First-principles data

Task: estimate the HSE06-D3(BJ)//r2SCAN+rVV10 result for the etch step (*O)3Si(OH) + HCOOH(g) → (*O)2Si(OCHO)(OH) + *OH (HCOOH breaking the Si-O back bond) on (101) surface of α-cristobalite SiO2 with a single-silanol density of 4.9 nm⁻² (A_cell = 1.63 nm²).
Answer: calculated Eg of the thin slab before reaction, surface states included 7.75 eV, pre-reaction highest occupied energy level of the slab with respect to vacuum -9.19 eV, lowest unoccupied level of the slab relative to the vacuum level before reaction -1.44 eV, calculated electronic gap of the thin slab model at the TS geometry, counting surface states 7.46 eV and calculated Eg of the thin slab with adsorbed products, surface states included 7.20 eV

Q: What does HSE06-D3(BJ)//r2SCAN+rVV10 give for the etch step (*Si)Si(OH)3 + H2O(g) + NH3(g) → *SiH + NH3(g) + Si(OH)4(g) (H2O breaking the last Si-Si back bond, with NH3 as the proton's relay; once the site has reacted with 2 H2O) on Si(111) with a single hydrogen atom chemisorbed on each first-layer silicon atom (A_cell = 1.15 nm²) (remark: its k-points omit Γ, so the gap may be too wide; may include the relief of strain in an etched pit)?
A: The calculated thin-slab band gap including surface states after the reaction step and removal of any gaseous product is 1.93 eV, the top of the slab's occupied states relative to vacuum at the end of the step, with any evolved gas removed is -5.30 eV and the lowest unoccupied energy level of the slab relative to vacuum after the reaction step and removal of any gaseous product is -3.37 eV.

Q: What does HSE06-D3(BJ)//r2SCAN+rVV10 give for the etch step (*N)2Si(OH)2 + H2O(g) → (*N)Si(OH)3 + *NH (H2O breaking the Si-N back bond; once the site has reacted with 1 H2O) on a-Si3N4 with 4.3 NH2/nm² and 4.3 NH/nm² (Si site with initial bond lengths Si-O 1.63, 1.66 Å and Si-N 1.75, 1.79 Å, breaking the 1.75 Å bond, 1.16 nm² cell) (remark: its edge-sharing tetrahedra may be unusually reactive; one patch of a glass that a learned potential made; one site of one small amorphous model; the surface is metastable, as it has a lower form)?
A: The calculated Eg of the thin slab with adsorbed products, surface states included is 4.76 eV.